Computed values

Li4AgCl5 (I4/mmm)
functional: GGA-PBE
cell length a: 3.743 Å
unit-cell parameter c: 26.56 Å
mass density: 2.792 g/cm3
⟨dNN⟩: 2.537 Å

NbMoO5 (Amm2)
functional: GGA-PBEsol
volume per atom: 13.4 A^3/atom